Calculated properties

Task: estimate the r2SCAN+U+rVV10 result for Fe2Ca3O5Cl2 (#139).
Answer: volume 14.2 A^3/atom

Task: estimate the r2SCAN+U+rVV10 result for Mn5Cl8 (#164).
Answer: volume 22.8 A^3/atom